DFT results

[PBEsol on HSE06 geometries] SiO2 on Si0.75Ge0.25(001) pseudomorphic to Si, Ge vacancy (charge 0; 2.1 Å into the Si0.75Ge0.25 from the interface; nearest its centre are Si at 0.8 Å, Si at 2.1 Å and O at 2.2 Å) in a stack (remark: atoms' shifts narrowly missed their lab check; one small model of the interface; the alloy is an ordered stand-in): initial-state Si 2p BE shift due to the defect for the atom with the higher of 2 distinct values 3.9 Å from its center = -0.07 eV, initial-state contribution to the defect-induced Si 2p binding-energy shift ΔEB, averaged over 2 atoms at a distance of 4.0 Å from the defect center = -0.12 eV, defect-induced Si 2p core-level binding energy shift (initial-state approximation, single atom at 4.1 Å from the defect centre, lower-valued of 2 groups there) = -0.05 eV, initial-state Si 2p BE shift due to the defect for the atom with the higher of 2 distinct values 4.1 Å from its center = 0.01 eV